Simulation summary

gas-phase ligand-exchange reaction WBr5 + Al(CH3)3 → W(CH3)Br4 + Al(CH3)2Br; ωB97X-D3(BJ); reaction entropy at 298 K and 1 bar: 4.8 J/(mol K); zero-point contribution to the reaction enthalpy: 3.8 kJ/mol
the gas-phase ligand exchange IrF6 + Al(CH3)3 → Ir(CH3)F5 + Al(CH3)2F; ωB97X-D3(BJ); reaction entropy at 298 K and 1 bar: 36.6 J/(mol K)
the gas-phase ligand exchange MoHCp(CO)3 + Zn(C2H5)2 → Mo(C2H5)Cp(CO)3 + ZnH(C2H5); ωB97X-D3(BJ); reaction entropy at 298 K and 1 bar: -23.5 J/(mol K); zero-point contribution to the reaction enthalpy: 1.3 kJ/mol
gas-phase silylation reaction VCl4 + Si2H6 → V(SiH3)Cl3 + SiH3Cl; ωB97X-D3(BJ); reaction entropy at 298 K and 1 bar: 17.1 J/(mol K); zero-point contribution to the reaction enthalpy: 1.3 kJ/mol
vapor-phase protolysis NiCl2 + CH3CH(CH3)OH -> Ni(CH3CH(CH3)O)Cl + HCl; ωB97X-D3(BJ); reaction entropy at 298 K and 1 bar: 0.8 J/(mol K); zero-point contribution to the reaction enthalpy: -11.7 kJ/mol
the gas-phase protolysis MoBr4 + N2H4 → Mo(NH2NH)Br3 + HBr; ωB97X-D3(BJ); reaction entropy at 298 K and 1 bar: -0.8 J/(mol K); zero-point contribution to the reaction enthalpy: -11.8 kJ/mol
gas-phase reaction MoO(OH)2Cl2 + H2O → MoO(OH)3Cl + HCl; ωB97X-D3(BJ); reaction entropy at 298 K and 1 bar: 0.0 J/(mol K); zero-point contribution to the reaction enthalpy: -8.0 kJ/mol
the gas-phase silylation NbI5 + SiHCl3 → Nb(SiCl3)I4 + HI; ωB97X-D3(BJ); reaction entropy at 298 K and 1 bar: -24.6 J/(mol K); zero-point contribution to the reaction enthalpy: -7.9 kJ/mol
gas-phase silylation reaction NbBr5 + SiH2Cl2 → Nb(SiHCl2)Br4 + HBr; ωB97X-D3(BJ) (remark: an atom bridges the metal and another atom in the product); reaction entropy at 298 K and 1 bar: -12.4 J/(mol K); zero-point contribution to the reaction enthalpy: -5.4 kJ/mol
gas-phase abstraction reaction of SiH3N(CH3)2 with CF3 to give SiH2N(CH3)2 and CHF3; ωB97X-D3(BJ); reaction entropy at 298 K and 1 bar: -4.7 J/(mol K); zero-point contribution to the reaction enthalpy: 9.6 kJ/mol
gas-phase ligand-exchange reaction ZrF4 + SiH2I2 → ZrF3I + SiH2FI; ωB97X-D3(BJ); reaction entropy at 298 K and 1 bar: 16.4 J/(mol K); zero-point contribution to the reaction enthalpy: 1.9 kJ/mol